DFT results

Ba3Ga2Si3 in Cmcm
functional: DFT (r2SCAN)
mean imaginary dielectric constant ε₂ due to interband transitions at wavelengths of 800 to 2500 nm: 16

AgTe2Se4 in P-1
functional: r2SCAN+rVV10
mean imaginary dielectric constant ε₂ due to interband transitions at wavelengths of 800 to 2500 nm: 17

Rh2TiGe in I4/mmm
functional: DFT (r2SCAN)
mean imaginary dielectric constant ε₂ due to interband transitions at wavelengths of 800 to 2500 nm: 24

Zr2CuIn3 in Cm
functional: DFT (r2SCAN)
mean imaginary dielectric constant ε₂ due to interband transitions at wavelengths of 800 to 2500 nm: 31

Ba2Pd6SiSb in R-3m
functional: DFT (r2SCAN)
mean imaginary dielectric constant ε₂ due to interband transitions at wavelengths of 800 to 2500 nm: 21

YPd2Si in Pnma
functional: DFT (r2SCAN)
mean imaginary dielectric constant ε₂ due to interband transitions at wavelengths of 800 to 2500 nm: 31

Sc2IrIn in P4/mmm
functional: DFT (r2SCAN)
mean imaginary dielectric constant ε₂ due to interband transitions at wavelengths of 800 to 2500 nm: 24

YRhInAl4 in P4/mmm
functional: DFT (r2SCAN)
mean imaginary dielectric constant ε₂ due to interband transitions at wavelengths of 800 to 2500 nm: 20

V4MoFe3 in Pmmm
functional: DFT (r2SCAN)
mean imaginary dielectric constant ε₂ due to interband transitions at wavelengths of 800 to 2500 nm: 38

WMoRh in I4mm
functional: DFT (r2SCAN)
mean imaginary dielectric constant ε₂ due to interband transitions at wavelengths of 800 to 2500 nm: 49

La6SnSe3S2 in C2/m
functional: r2SCAN+rVV10
mean imaginary dielectric constant ε₂ due to interband transitions at wavelengths of 800 to 2500 nm: 11

Zr6OS in R-3
functional: DFT (r2SCAN)
mean imaginary dielectric constant ε₂ due to interband transitions at wavelengths of 800 to 2500 nm: 34